Computed values

[rev-vdW-DF2] the reaction CH3OH* → CH3* + OH* on Ir(211) precovered with 1.6 (MeCp) per nm², 1.82 nm² cell (remark: not checked against measurements): ΔE_rxn (species adsorbed separately) = -1.14 eV
[r²SCAN+rVV10] LaCl3(10-10) facet, reaction La(NMe3)* + 3 Cl* → La vacancy + LaCl3(NMe3)(g) at a top La atom (originally bonded to 8 Cl), surface unit cell of 1.96 nm² (remark: not checked against measurements): energy to desorb the etch product = 4.45 eV